Ta12Re4CuS4 (space group P-42m, #111) | r²SCAN | calculated energy band gap: 0.00 eV
gamma-TeO2 (space group P212121) | HSE06 | calculated energy band gap: 4.25 eV [experiment: TeO2 (amorphous): optical gap = 3.79 eV (UV optical absorption)]
Bi6MoO9Cl6 (space group Pc, #7) | HSE06 | calculated energy band gap: 2.72 eV
CaMgZn2(NH2)3F5 (space group P1, #1) | HSE06 | calculated energy band gap: 4.88 eV